Compound	Space group	Case	Functional	Remark	Result
wurtzite CdSe	P63mc	(10-10) surface, 11.1 Å film	rVV10	doubtful: it includes the strain energy of another functional's geometry	surface energy σ 0.40 J/m2
VHfS4	C2/m	two-dimensional crystal, 1 layer	SevenNet-0 (machine-learned potential)	doubtful: it includes the strain energy of another functional's geometry	formation energy per atom -1.15 eV/atom
ZrNBr	-	point defect P_N in a sheet, 1 in 8	HSE06@PBE	doubtful	E_vac − E_VBM 6.51 eV
Al2Cu4Pt	R3m	point defect Cd_Cu (next to 3 Al, 6 Cu and 3 Pt), 25% Cd	GGA-PBEsol	-	unit cell dimension a 2.747 angstrom; length of lattice vector c 46.63 angstrom; ⟨d⟩ from the doped site to its 12 NNs 2.895 angstrom; lattice volume change on a per-atom basis 11.01 %